Calculated properties

r²SCAN ΔSCF predicts that Rh at an interstitial site in monoclinic HfO₂ (P2₁/c) (charge +3, atom: O with 1 Rh at 2.02 Å and 3 Hf at 2.13 to 2.22 Å, 2.0 Å from the defect) (remark: such values missed their lab check) has an O 1s core-level shift relative to the same site in the perfect crystal of 1.38 eV, an O 1s XPS chemical shift vs. the mean of all oxygen sites in the defect-free crystal of 1.14 eV, an initial-state contribution to the O 1s core-level shift relative to the same site in the perfect crystal of 1.64 eV and a final-state contribution to the O 1s core-level shift relative to the same site in the perfect crystal of -0.26 eV. ωB97M-V//ωB97X-D3(BJ) predicts that gaseous RhOI⁺ (quartet, cation of: iodooxorhodium) (remark: the doublet is spin-contaminated, so the true gap may differ much; a ground state's spin is unsure) has an electronic energy difference E(doublet) − E(quartet) of 0.01 eV. RPBE//r²SCAN+rVV10 predicts that the etch step (*O)3SiBr + HF(g) + H2O(g) → (*O)3SiF + HBr(g) + H2O(g) (HF replacing Br, with H2O as the proton's relay) on α-cristobalite SiO2(101) with 4.9 single silanols per nm² (1.63 nm² cell) (remark: r2SCAN+rVV10 missed its lab check on barriers; a higher saddle may lie on the way; a lower path may exist; the saddle covers only part of the step) has an E_a (from the adsorbed state) of 1.62 eV, a ΔE_TS vs. isolated reactants of 0.85 eV and a backward barrier from a reaction intermediate of 1.76 eV. CCSD(T)//ωB97X-D3(BJ) predicts that the gas-phase dissociative electron attachment e⁻ + WF2(NH2) → WF2 + NH2⁻ (remark: not checked against measurements; a ground state's spin is unsure) has a thermochemical threshold E_th(0 K) of 3.07 eV. r²SCAN+rVV10 on r²SCAN geometries gives a single La atom inserted into an organosilicate glass network (SiCOH) with a 2:3 ratio of methyl groups to Si atoms (charge +1, mean over cells) (remark: not checked against measurements; the glass is a bond-switching model; charge or spin leaves the guest in some cells; a saddle is unconfirmed; a lower path may be missing) an E_m for migration 10 Å away from the lowest-energy site of 3.78 eV. r²SCAN+rVV10 predicts that the reaction Hf(MeCp)2Me(OMe) → Hf(MeCp)2(OMe)* + Me* (Hf(MeCp)2Me(OMe) = methoxo(methyl)bis(methylcyclopentadienyl)hafnium) on amorphous Al₂O₃ with 7.2 OH/nm² (2.22 nm² cell) (remark: this method missed its lab check on barriers; one patch of a glass that a learned potential made; the slab has a lower form) has a saddle-point energy relative to the isolated reactants of -0.35 eV. ωB97M-V//r²SCAN+rVV10 gives the reaction Hf(NEtMe)4 → Hf(NEtMe)3* + NEtMe* (opening one of the surface's Si-Si bonds; Hf(NEtMe)4 = tetrakis(ethylmethylamido)hafnium) on Si(100)-(2×1) with two H per dimer, one on each dimer atom (1.18 nm² cell) (remark: not checked against measurements) an energy of the adsorbed products relative to the separated reactants, with surface annealing of -0.48 eV. rev-vdW-DF2//r²SCAN+rVV10 gives the reaction [C2H3O2]* + MoCl5 → Cl* + [C2H3O2]MoCl4* at a full inhibitor layer of acetic acid (bound by AcOH → C2H3O2* + ½ H2; 7.4 per nm²), less one molecule per cell, on bare W(110) (1.48 nm² cell) (remark: not checked against measurements; from a constrained structure, not a true saddle; the adsorbed precursor is ionized, so this holds only at about one per cell; the true top may be higher) an activation barrier relative to the adsorbed state of 3.18 eV. rev-vdW-DF2 gives CHNH₂* → NH₂* + CH* on Ir(111) precovered with 9.7 F atoms/nm² (1.03 nm² cell) (remark: this method missed its lab check on clean surfaces' barriers) a reaction barrier measured from the adsorbed reactant of 1.43 eV, a reverse barrier referenced to the products adsorbed separately of 1.06 eV and an E_TS(covered) − E_TS(clean), both relative to the gas phase of -0.75 eV. ωB97M-V//ωB97X-D3(BJ) predicts that gaseous Nb(NtBu)(NEt2) (name: (tert-butylimido)(diethylamido)niobium) (remark: the singlet is spin-contaminated, so the true gap may differ much; a ground state's spin is unsure) has an E(singlet) − E(triplet) of 0.06 eV. ωB97X-D3(BJ) predicts that gaseous BMe3(NMe3) (name: trimethyl(trimethylamine)boron) has a center-to-ligand B-C separation of 1.627 Å, a distance between B and N of 1.740 Å, a ∠C–B–C of 112 degrees and a bond angle ∠(C–B–N) of 107 degrees. RPBE on rescaled rev-vdW-DF2 geometries predicts that inward diffusion of N at the Mo(110) surface (the most weakly bound atom of an adsorbed layer of 10.7 N atoms/nm² (6 per cell), with the others left on the surface, from its most stable site up to 2.15 Å deep to that 2.15 to 4.3 Å deep) (remark: not checked against measurements) has an energy barrier for the entire pathway, neglecting zero-point vibrational energy of 1.69 eV. r²SCAN on r²SCAN+rVV10 geometries gives a vacuum-separated ZrO₂ (112) slab containing 6 cation planes and constructed from the tetragonal structure (space group P42/nmc) (indexed on a 3.6 × 3.6 × 5.2 Å cell, bare, held to its symmetry) (remark: not checked against measurements) a ΔE_bulk of the parent phase relative to the m-phase (P21/c) of 79.8 meV per cation. HSE06 on r²SCAN geometries gives an In atom (bonded to 6 O; 3.96 Å from the defect) at an O vacancy holding one H (charge -1; as H on metal; the missing O was bonded to 1 In and 3 Ga; nearest metals Ga at 2.0 Å, Ga at 2.2 Å, Ga at 2.5 Å, In at 2.5 Å and In at 2.9 Å) in InGaZnO₄ in the amorphous phase (remark: such values missed their lab check, which had only other elements; a learned potential made the glass; metals trap two of the electrons, and in HSE06 such forms are almost never as stable as charge +1) an indium-115 quadrupolar coupling C_Q of 189 MHz. RPBE//rev-vdW-DF2 gives Ta(NH₂)F₃(ads) → TaF₃(ads) + NH₂(ads) on ε-TaN(10-11) (N termination) a reaction barrier measured from the adsorbed reactant of 0.79 eV. ωB97M-V//ωB97X-D3(BJ) predicts that gaseous Ge (name: germanium atom) (remark: not checked against measurements; an atom's spin-orbit lowering may be too small) has an adiabatic ionization energy of 7.66 eV. r²SCAN+rVV10 gives the etch step (*N)2(*NH)SiF + H2O(g) → (*N)(*NH)SiF(OH) + *NH (H2O breaking the Si-N back bond (to *N)) on OH/NH-terminated β-Si₃N₄(0001) (6.0 OH/nm², 6.0 NH/nm²) (1.50 nm² cell) (remark: the saddle covers only a later part of the step; the saddle may be that of another motion; the surface is metastable, as it has a lower form) a Si-O distance at the transition state (a bond that the reaction forms) of 1.75 Å, a N-H distance at the transition state (a bond that the reaction forms) of 1.03 Å, an oxygen–hydrogen separation in the transition state for the bond that breaks of 2.86 Å, a silicon–nitrogen separation in the transition state for the bond that breaks of 1.93 Å and a TS imag. freq. (lower limit) of 411 cm⁻¹. PBE0-D3(BJ)/SMD//B3LYP-D4 gives the aqueous oxidation of the Si-Si bond of SiH-Si under the dimer of a nine-atom cage cut from Si(100) and capped with H (a cluster model of silicon) by H2O2 (3 further explicit waters, etchant at 1 mol/L, multistep oxidation) (remark: this method missed its lab check; the change with temperature is unreliable) a per-bond log10 TST rate (rate in s⁻¹) for 1 M etchant at T = 80 °C of -5.6. r²SCAN + T-matrix and Boltzmann transport predicts that a Mo-on-Al substitution in AlN (charge +1, 2 unpaired electrons, no free-carrier scattering, 1e20 defects/cm³, averaged over directions) (remark: this method missed its lab check on dopants that give free carriers; the defect's scattering is probably a little low; leaves out scattering by the defect's spin or reorientation) has a lattice thermal conductivity κ_L at 200 K of 185 W m⁻¹ K⁻¹, a lattice thermal conductivity κ_L at 400 K of 107 W m⁻¹ K⁻¹ and a lattice thermal conductivity κ_L at 600 K of 76.8 W m⁻¹ K⁻¹. optB88-vdW//rev-vdW-DF2 gives the surface reaction HCHO(ads) → HCO(ads) + H(ads) on C49-TiSi₂(021) with Si termination (lattice parameters a < c < b) (remark: not checked against measurements; the surface itself rearranges) an energy change of the surface reaction, each species adsorbed on its own of 0.48 eV. PBEsol predicts that S at the Σ5 (210)[001] symmetric tilt grain boundary in fcc Rh (one solute atom per 0.81 nm²) (remark: the same calculation in r2SCAN missed its lab check) has a min E_seg vs. substitutional solute in bulk Rh (E_seg < 0: segregation favored) of -1.75 eV. transition-state theory on optB88-vdW//r²SCAN+rVV10 (no better than guessing on published processes) predicts that the initial uptake of methylsilane with no inhibitor on bare Si(100), with buckled dimers (p(2×2)) versus amorphous Si2N2O with 1.7 NH2, 3.4 OH and 3.4 NH per nm² (precursor at 10 Pa) (remark: r2SCAN+rVV10 missed its lab check on sticking probabilities; first steps on ideal surfaces, not a film's selectivity; one patch of a glass that a learned potential made; the limits are for a further step that takes 1 s or no time; the slab has a lower form; this approach missed its lab check on selectivity; uptake on bare Si may be too low) has a lower limit of the log10 uptake rate ratio (bare Si/Si₂N₂O) at 600 °C of 5.2 and a log10 uptake rate ratio (bare Si/Si₂N₂O, 600 °C, upper bound) of 6.4. r²SCAN with semicore states predicts that a Ga atom (bonded to 5 O at 1.85 to 2.16 Å) in amorphous In-Ga-O with In:Ga = 1:2 (defect-free, quenched sample 1) (remark: such values missed their lab check; a learned potential made the glass; the sign means little, as η is near 1) has a ⁷¹Ga quadrupolar coupling constant C_Q of -15.7 MHz. ωB97X-D3(BJ) predicts that gaseous Fe(CO)⁻ (quartet, anion of: carbonyliron) has a distance between Fe and C of 1.778 Å. optB88-vdW//rev-vdW-DF2 gives Mo/N-terminated β-Mo₂N(001) with adsorbed CH₃C(CH₂)NH₂ (remark: the same calculation in rev-vdW-DF2 missed its lab check on binding energies) a G_ads (harmonic), 10 Pa, 200 °C of -0.76 eV, a G_ads (harmonic), 10 Pa, 300 °C of -0.47 eV and a G_ads (harmonic), 10 Pa, 400 °C of -0.18 eV. PBE0-D3(BJ)//ωB97X-D3(BJ) gives the gas-phase dissociative electron attachment e⁻ + TaO(OH)3 → TaO(OH)2 + OH⁻ (remark: not checked against measurements) a thermochemical threshold E_th(0 K) of 3.81 eV. r²SCAN+rVV10 gives HfCl4 adsorbed on a full inhibitor layer of aniline (bound by aniline + OH* → C6H6N* + H2O; 3.9 per nm²) on amorphous Ta2O5 with 4.7 OH per nm² (1.27 nm² cell) (remark: not checked against measurements; one patch of a glass that a learned potential made; the slab has a lower form) an energy of molecular adsorption, with negative values meaning bound of -0.62 eV. ωB97M-V/SMD//B3LYP-D4 predicts that In–N oxidation by Br₂(aq) in InN modeled as the InCl₂(H₂O)-NH₂ cluster (3 further explicit waters, etchant at 1 mol/L) (remark: this method missed its lab check; includes the metal's uptake of water; the metal may hold too few waters) has an electronic energy of the reactant complex relative to the isolated reactants of -57.5 kJ mol⁻¹ and an electronic energy of the product complex relative to the isolated reactants of -97.4 kJ mol⁻¹. RPBE//rev-vdW-DF2 predicts that *CHC(CH)O + *O → *CHC(C)O + *OH on Ru(10-15) (remark: not checked against measurements) has an energy change of the surface reaction, each species adsorbed on its own of 0.11 eV. ωB97M-V//ωB97X-D3(BJ) gives the gas-phase ion-pair formation e⁻ + TeCl(NMe2) → TeCl⁻ + NMe2⁺ + e⁻ (remark: not checked against measurements; a ground state's spin is unsure; the ion is taken intact, though it has a lower isomer) a thermochemical threshold E_th(0 K) of 8.44 eV. PBE0-D3(BJ) on r²SCAN+rVV10 geometries predicts that one H2 molecule in hydrogenated amorphous silicon carbide (SiC:H) with 42% H (modelled as Si40C44H60) (at one cell's bottleneck, in a ring of 9 Si and 9 C atoms, centred 1.65 Å from the nearest atom of the undisturbed glass, closest contact H to H 1.85 Å) (remark: not checked against measurements; the glass is a bond-switching model) has an energy barrier for permeation from the gas phase to the highest saddle point on the most favourable path through the glass of 0.66 eV and a migration energy E_m (deepest site to the peak of the lowest-barrier path across the glass) of 0.82 eV. r²SCAN + Boltzmann transport with a constant mean free path gives hexagonal Cu₃P (r2SCAN structure) (remark: this method missed its lab check) an apparent carrier conc. n_Hall at 295 K (from magnitude of avg. R_H) of 0.104 ×10²² cm⁻³ and a Hall mobility per nm of mean free path at 295 K of 8.92 cm2/V·s.